According to DFT (r2SCAN), Cu2SSe3SiZn (space group #8) ((001) biaxial strain, ε = +0.8%) has a volume of 20.4 Å³/atom.
According to DFT (r2SCAN), PtW2 (space group #140) has a volume of 16.3 Å³/atom.
At the DFT (PBEsol) level, CoCu10Pt (space group #12) (under 3 GPa) shows a volume of 11.4 Å³/atom.
According to CHGNet 0.3.0 (machine-learned potential), O5SeTi6 (space group #189) ((10-10) biaxial strain, ε = -2%) has a volume of 10.9 Å³/atom.
At the CHGNet 0.3.0 (machine-learned potential) level, ordered Cs0.25K0.75H (space group #139) (under 3 GPa) shows a volume of 21.6 Å³/atom.
According to hybrid DFT (HSE06), ordered LuTe0.5S0.5 (space group #166) has a volume of 23.3 Å³/atom.
According to DFT (r2SCAN), TaCoRh (space group C2/m) has a volume of 13.8 Å³/atom.
At the hybrid DFT (HSE06) level, Ge4Se5Sr (space group #71) shows a volume of 24.1 Å³/atom.